{"compound": "KNbO3", "space_group": "Amm2", "method": "WC", "calculated smallest direct gap [eV]": 2.577}
{"compound": "TiRuNiAl", "space_group": "F-43m", "method": "optPBE-vdW", "energy of formation [eV per atom]": -0.68}
{"compound": "tetragonal YC2", "system": "+1% uniaxial deformation along [110]", "method": "HISS", "density of states within about 0.2 eV of the Fermi level [states/eV per atom]": 0.216, "mean Fermi velocity [10⁵ m/s]": 10.76, "energy relative to the unstrained cell [meV/atom]": 0.857, "uniaxial stress, positive in tension [GPa]": 2.018}
{"compound": "MgLaAuGa", "space_group": "F-43m", "method": "hybrid DFT (HSE06)", "energy of formation [eV per atom]": -0.63}
{"compound": "ordered In0.5Ga0.5S0.25Te0.75", "space_group": "P3m1", "method": "r2SCAN+D3(BJ)", "remark": "without LO-TO splitting", "top optical phonon [cm⁻¹]": 287}
{"compound": "ordered AlSCl0.5Br0.5", "space_group": "Cm", "method": "rSCAN", "remark": "doubtful: it includes the strain energy of another functional's geometry", "energy of formation [eV per atom]": -1.43}
{"compound": "ZrSn3S8", "space_group": "R-3m", "method": "PET-MAD-S 1.6 (machine-learned potential)", "shear modulus (Hill average) [GPa]": 27.10, "Young's modulus (Hill average) [GPa]": 67.49, "elastic constant C11 [GPa]": 87.79, "elastic constant C12 [GPa]": 28.42, "elastic constant C13 [GPa]": 19.58, "elastic constant C33 [GPa]": 87.02}
{"compound": "TiW2Sb", "space_group": "P42/mmc", "method": "SevenNet-0 (machine-learned potential)", "volume [Å³ per atom]": 17.1}
{"compound": "TiMoC", "space_group": "P31m", "method": "DFT (r2SCAN)", "volume [Å³ per atom]": 12.5}
{"compound": "chalcopyrite BeSiN2", "space_group": "I-42d", "system": "at 7.5 GPa", "method": "DFT (r2SCAN)", "change in volume [%]": -2.959}
{"compound": "V2CoC", "space_group": "R3m", "method": "PET-OMat-S (machine-learned potential)", "bulk modulus [GPa]": 199}
{"compound": "La2InSi", "space_group": "Fm-3m", "method": "WC", "density of states within about 0.2 eV of the Fermi level [states/eV per atom]": 0.884, "mean Fermi velocity [10⁵ m/s]": 3.839}
{"compound": "Pd2Ni", "space_group": "I4/mmm", "system": "+2% uniaxial strain along [001]", "method": "DFT-PBEsol", "volume [Å³ per atom]": 13.3}
{"compound": "NbVCo2Sb2", "space_group": "P-4m2", "method": "MACE-MPA-0 (machine-learned potential)", "volume [Å³ per atom]": 17.1}
{"compound": "La2OTe2", "space_group": "Ibam", "method": "SCAN+rVV10", "volume [Å³ per atom]": 28.1}
{"compound": "MnGaSn", "space_group": "I4mm", "system": "+1.5% biaxial strain in the (001) plane", "method": "PBEsol+DMFT", "calculated band gap [eV]": 0.00}